| crystal | symmetry | method | modulus of rigidity [GPa] | modulus of elasticity in tension [GPa] | Poisson's ratio (μ) | density [g/cm3] | bulk modulus B [GPa] | universal anisotropic index | measured |
|---|---|---|---|---|---|---|---|---|---|
| rhombohedral MoO3 | R3c | r²SCAN | 25.3 | 60.8 | 0.20 | 4.44 | 28.5 | 3.6 | MoO3 (orthorhombic, Pnma): density 4.71 g/cm³ |
| hexagonal Ti3Rh2In3 | P-62m | r²SCAN | 62.8 | 163 | 0.30 | 8.19 | 135 | 0.03 | - |
| hexagonal ordered Zr0.5Ti0.5Sb0.5P0.5 | P-6m2 | r²SCAN | 74.2 | 185 | 0.24 | 6.17 | 120 | 0.64 | - |
| tetragonal HoNi2Si2 | I4/mmm | r²SCAN | 77.9 | 199 | 0.28 | 7.70 | 150 | 0.18 | - |
| monoclinic La2Rh2Sn3 | C2/m | r²SCAN | 31.5 | 84.6 | 0.34 | 8.48 | 89.1 | 0.97 | - |
| SrCuP | P63/mmc | r²SCAN | 52.0 | 126 | 0.21 | 4.87 | 71.2 | 0.24 | - |
| YSc5P6 | C2/m | r²SCAN | 67.7 | 166 | 0.22 | 3.55 | 99.6 | 0.31 | - |
| monoclinic Sr2CoScO5 | P21 | r²SCAN+U | 43.5 | 110 | 0.27 | 4.95 | 75.6 | 2.1 | - |
| tetragonal MgV4Ir5 | P4/mmm | r²SCAN | 123 | 313 | 0.28 | 14.1 | 233 | 0.55 | - |
| Ba2AuZn3Ga4 | P-4m2 | r²SCAN | 27.4 | 70.4 | 0.29 | 7.08 | 55.0 | 0.49 | - |
| tetragonal YSc3Ir4 | P4/mmm | r²SCAN | 60.2 | 161 | 0.34 | 11.8 | 168 | 0.96 | - |
| monoclinic V3(PO4)2 | P21/c | r²SCAN+U | 30.5 | 79.3 | 0.30 | 3.40 | 47.4 | 2.5 | - |
| monoclinic Co3Cr3Te2O16 | Cm | r²SCAN+U | 79.9 | 200 | 0.25 | 5.44 | 132 | 0.04 | - |
| tetragonal Hf4MnRh3 | P4/mmm | r²SCAN | 63.4 | 171 | 0.35 | 13.3 | 187 | 0.18 | - |
| tetragonal Sr2Mg5As3N2 | I4/mmm | r²SCAN | 47.1 | 115 | 0.22 | 4.06 | 67.4 | 0.28 | - |
| monoclinic BaSr5O6 | C2/m | r²SCAN | 54.2 | 135 | 0.25 | 5.20 | 89.5 | 0.04 | - |